Calculated properties

At the DFT-r2SCAN level, an O atom (bonded to 4 In; 2.79 Å from the defect) at interstitial H (charge -1; as H on metal; nearest metals Zn at 1.8 Å, In at 1.8 Å, In at 2.6 Å, In at 3.2 Å and Ga at 3.3 Å) in amorphous InGaZnO4 (remark: not checked against measurements; a learned potential made the glass; usually not the lowest form at this charge; includes a lasting rearrangement of the glass; without the cell's charged background, about 0.2 eV higher per unit of positive charge; with the core hole its sign may differ) shows an O 1s binding energy shift in the initial-state approximation, relative to the O mean in the pristine film of -0.45 eV and a ΔE$_B$(O 1s, initial state) with respect to the same site in the defect-free cell of -0.09 eV.